Simulation summary

Zn2TiO4 (zinc titanium oxide) (P-3m1) was studied in hybrid DFT (HSE06), where its theoretical energy band gap equals 4.74 eV. In experiments on Zn2TiO4 (cubic inverse spinel, Fd-3m), the optical gap is 3.56 eV (direct Tauc plot, phase assigned within multiphase powder, diffuse reflectance Tauc plot).

Within PBEsol+SOC, rhombohedral FeBiO3 (R3c) (-1% uniaxial strain along [0001]) is found to have a maximum local spin moment of 3.636 Bohr magnetons and a maximum absolute m_orb over all atomic sites of 0.025 Bohr magnetons. When unstrained FeBiO3 (R3c) is measured, the ordered moment is 3.8 μB (for Fe, approximate).

Within vdW-DF-cx, Ti2C (titanium carbide) (Cmcm) is found to have a DOS within ~0.2 eV of E_F of 0.520 states/eV per atom.

Within r2SCAN+D3(BJ), Pb2CdI6 (lead cadmium iodide) (P-31m) (at 3 GPa) (remark: without LO-TO splitting) is found to have an ω_max(Γ) of 132 cm^-1.

Within PET-OMat-S (machine-learned potential), MgSbAs (Pna2_1) is found to have a V/N of 31.6 Å³/atom.

CaAuAlSi2 (I-4m2) was studied in HSE12s, where its V/N equals 18.7 Å³/atom.

Within DFT-LDA, NaLi2TaO4 (sodium lithium tantalum oxide) (C2/m) is found to have a formation energy from the elements of -2.67 eV/atom.

Within r2SCAN+D3(BJ)-ATM, ordered Hf0.5Zr0.5SnO4 (Immm) is found to have a static relative permittivity of 17.2.

Within hybrid DFT (HSE06), ordered Cd0.5Zn0.5Te (Pmm2) is found to have a longest Te–X distance (X = first-shell neighbor) of 2.824 angstrom.

RbK2Cl3 (rubidium potassium chloride) (P-3m1) was studied in DFT (r2SCAN), where its lowest zone-center optical phonon frequency (negative if imaginary) equals 65.82 cm^-1.

the Mg-La-Y compound MgLa2Y (P4mm) (+0.8% biaxial strain in the (001) plane) was studied in MACE-MPA-0 (machine-learned potential), where its lowest zone-center optical phonon frequency (negative if imaginary) equals 60.54 cm^-1.

GaI2 (C2/m) was studied in HSE06+D3(BJ), where its formation energy from the elements equals -0.81 eV/atom.

Within hybrid DFT (HSE06), the Mg-Zr-Cu compound Mg2ZrCu (I4/mmm) is found to have a theoretical energy band gap of 0.00 eV.

Within DFT-LDA, Zr2Hf2CN3 (Cmmm) is found to have a DOS within ~0.2 eV of E_F of 0.262 states/eV per atom.

the Mg-Ti-Cu compound MgTiCu2 (P4/mmm) was studied in DFT (r2SCAN), where its V/N equals 14.9 Å³/atom.

Zn2CdSSe2 (Cm) was studied in rev-vdW-DF2, where its V/N equals 24.1 Å³/atom.

Pb2ZnSnSe4 (lead zinc tin selenide) (P2/m) was studied in DFT (r2SCAN), where its DOS within ~0.2 eV of E_F equals 0.049 states/eV per atom.

Zn2GeSiN4 (I-4) (-2% biaxial strain in the (001) plane) was studied in DFT (r2SCAN), where its strain energy per atom equals 7.517 meV per atom and its mean in-plane stress σ_∥ (positive = tensile) equals -5.631 GPa.

ordered Sn0.3Si0.7 (Imm2) was studied in DFT (PBEsol), where its lowest zone-center optical phonon frequency (negative if imaginary) equals 39.15 cm^-1.

Within DFT (r2SCAN), Na2PbSnCl6 (sodium lead tin chloride) (R3) is found to have a V/N of 28.7 Å³/atom.

the La-Au-Cu compound LaAuCu4 (F-43m) was studied in DFT (r2SCAN), where its lattice parameter along the a axis equals 7.239 angstrom, its theoretical density equals 10.33 g/cc and its average nearest-neighbor distance equals 2.679 angstrom.

Within PBE0, BaAu2O4 (I41/a) is found to have a theoretical smallest direct gap of 3.857 eV.

ordered Al2As0.5Sb0.5Bi (P2/m) (at 1 GPa) was studied in hybrid DFT (HSE06), where its theoretical energy band gap equals 0.00 eV.

Within PET-OMAD-S (machine-learned potential), the Ti-Ir-Pt compound TiIrPt (P6_3/mmc) is found to have a V/N of 14.7 Å³/atom.

the Au-Ga-Bi compound Au3GaBi2 (I4/mmm) was studied in optB88-vdW, where its V/N equals 25.2 Å³/atom.

Within HISS, MoNa2O2Te2 (C2/c) is found to have a lowest zone-center optical phonon frequency (negative if imaginary) of 29.44 cm^-1.

GeBi4Te7 (P-3m1) (-1.6% uniaxial strain along [11-20]) was studied in GW (G0W0@PBEsol), where its theoretical energy band gap equals 0.81 eV. Experiment gives unstrained GeBi4Te7 (P-3m1) a band gap of 0.21 eV (electrical resistivity).

Mg2ZrN2 (magnesium zirconium nitride) (P-3m1) (-1% uniaxial strain along [0001]) was studied in DFT (r2SCAN), where its average lateral strain equals 0.078 %.

LiCu2Si (lithium copper silicide) (Fm-3m) (at 15 GPa) was studied in PET-OMAD-S (machine-learned potential) (remark: without LO-TO splitting), where its ω_max(Γ) equals 511 cm^-1.

Within DFT (r2SCAN), Ba9Te2Se (C2/m) (remark: without LO-TO splitting) is found to have an ω_max(Γ) of 110 cm^-1.

Within DFT (PBEsol), ZnAl2SnP4 (zinc aluminum tin phosphide) (I-42m) is found to have a second-order elastic constant C13 of 60.48 GPa, a second-order elastic constant C33 of 117.0 GPa, a second-order elastic constant C44 of 55.89 GPa, a VRH Poisson's ratio of 0.273, a v_L (polycrystal) of 6.239 km/s and a polycrystalline transverse sound velocity of 3.489 km/s.

Within vdW-DF-cx, the Sr-Ca-La-Cu compound SrCaLa2Cu (P4/mmm) (remark: doubtful: it includes the strain energy of another functional's geometry) is found to have a formation energy from the elements of 0.16 eV/atom.